* Y$_{6}$Ga$_{2}$Al (space group P-62m): DFT (r2SCAN) plasma energy ħω_p 2.06 eV, rms electron group velocity at E$_{F}$ 2.79 ×10⁵ m/s, ρ·λ 35.9 ×10⁻¹⁶ Ω m², minimum plasma frequency 1.72 eV, maximum plasma frequency 2.61 eV, resistivity × MFP along the best axis 21.6 ×10⁻¹⁶ Ω m²
* Cu2Au6In (space group C2/m): DFT (r2SCAN) E$_{f}$ -0.06 eV per atom
* TlBa$_{2}$(OH)$_{7}$ (space group C2/c): r2SCAN shifted to the HSE06 gap refractive index at 589 nm for light polarized at 4° to a 1.74, refractive index at 589 nm approximately along c* 1.75, refractive index along the b axis at 589 nm 1.76
* RhTeS (space group P2$_{1}$3): DFT (r2SCAN) atomic volume 19.2 Å^3/atom
* Sr$_{2}$YVO$_{6}$ (space group C2/m): DFT (r2SCAN) E$_{f}$ -3.18 eV per atom
* C$_{12}$H$_{17}$N$_{3}$O$_{2}$S (space group Pc): r2SCAN+rVV10 conduction-band density-of-states effective mass 3.6 m₀, electron effective density of states (Nc) at 300 K 1.7e+20 cm^-3, ΔE to next CB 0.08 eV, hole effective mass m$_{h}$* 11 m₀, DOS effective mass m*$_{DOS}$ (holes) 12 m₀, 300 K effective density of valence-band states N$_{V}$ 1e+21 cm^-3
* ScRhIn2 (space group I4/mmm): DFT (r2SCAN) volume-normalized absorption cross section of a small nanosphere in water (400–700 nm) 14 μm²/μm³, volume-normalized absorption cross section of a small nanosphere in water (700–1350 nm) 4.0 μm²/μm³
* Rb$_{2}$Cu$_{2}$MnTe$_{4}$ (space group C2/m): r2SCAN+rVV10 net magnetic moment μ 0.41 μ_B/atom
* Ba2InRuO6 (space group P-3m1): r2SCAN shifted to the HSE06 gap long-wavelength refractive index 2.24, optical permittivity ε$_{opt}$ 5.01, n at 589 nm 2.36, birefringence in the long-wavelength limit 0.036, 589 nm birefringence 0.049, photon energy at which the direct absorption coefficient reaches 1 μm⁻¹ 2.85 eV
* CaIr$_{2}$Al$_{10}$ (space group Cmcm): DFT (r2SCAN) absorptive part of the interband relative permittivity at 3 eV 20, absorptive part of the interband relative permittivity at 5 eV 8.9
* AgCrF4 (space group Cmmm): hybrid DFT (HSE06) calculated band gap E$_{g}$ 3.86 eV
* Nb$_{3}$SBr$_{6}$Cl (space group P3m1): r2SCAN+rVV10 mean atoms-in-molecules (AIM) basin volume for Nb 13.7 Å^3, mean atoms-in-molecules (AIM) basin volume for S 24.5 Å^3, mean atoms-in-molecules (AIM) basin volume for Br 30.1 Å^3, mean atoms-in-molecules (AIM) basin volume for Cl 26.4 Å^3